DFT results

We ran r²SCAN+rVV10 on TlSb3F18 (space group P-3, no. 147) and found that its rms atomic displacement of thallium per Cartesian direction at 298 K is 0.113 Å, its rms atomic displacement of antimony per Cartesian direction at 298 K is 0.122 Å and its rms atomic displacement of fluorine per Cartesian direction at 298 K is 0.160 Å.